Computed values

[r²SCAN] (10-10) Y3PtIn3Sn2 surface (No. 189), slab thickness = 6.5 Å: surface energy = 0.78 J/m²
[LDA] (010) VTaO4 surface (No. 14), slab thickness = 9.4 Å: surface energy = 1.57 J/m²
[LDA] V5Pd7 (C2/m), (100) surface, 12.2 Å film (remark: doubtful: it includes the strain energy of another functional's geometry): surface energy = 2.74 J/m²
[HSE06] La3AuAg3 (Imm2), (100) surface, 5.6 Å film (remark: doubtful: it includes the strain energy of another functional's geometry): surface energy = 0.82 J/m²
[HSE06] (110) Mn2FeGa surface (No. 225), slab thickness = 4.1 Å (remark: doubtful: it includes the strain energy of another functional's geometry): surface energy = 1.33 J/m²
[HSE06] (100) Y2ZrP3 surface (No. 139), slab thickness = 9.7 Å (remark: doubtful: it includes the strain energy of another functional's geometry): surface energy = 1.52 J/m²
[r2SCAN+D3(BJ)] (11-20) Ti2ZrMoC4 surface (No. 160), slab thickness = 6.2 Å: surface energy = 3.57 J/m²
[r2SCAN+SOC] (100) SrPtGa3 surface (No. 63), slab thickness = 12.6 Å (remark: doubtful: it includes the strain energy of another functional's geometry): surface energy = 1.20 J/m²
[PET-OMAD-S (machine-learned potential)] (101) Y5PtZn4 surface (No. 123), slab thickness = 3.5 Å: surface energy = 1.32 J/m²
[r²SCAN] (110) LiScPdSn surface (No. 216), slab thickness = 4.6 Å: surface energy = 1.14 J/m²
[r2SCAN+SOC] Y5S6 (C2/m), (010) surface, 17.3 Å film (remark: doubtful: it includes the strain energy of another functional's geometry): surface energy = 1.49 J/m²
[LDA] (100) YCoSi surface (No. 129), slab thickness = 9.8 Å (remark: doubtful: it includes the strain energy of another functional's geometry): surface energy = 1.80 J/m²
[PET-OMat-S (machine-learned potential)] (100) CaPtAl surface (No. 62), slab thickness = 14.2 Å: surface energy = 1.10 J/m²
[HSE06] (100) In5Ge surface (No. 65), slab thickness = 10.6 Å (remark: doubtful: it includes the strain energy of another functional's geometry): surface energy = 0.30 J/m²
[HSE06] roterbärite (CuPdBiSe3), (010) facet, slab thickness = 11.9 Å: surface energy = 0.51 J/m²
[r2SCAN+D3(BJ)] (010) Li3OsO4 surface (No. 12), slab thickness = 5.8 Å (remark: not the ground state; doubtful: it includes the strain energy of another functional's geometry): surface energy = 1.50 J/m²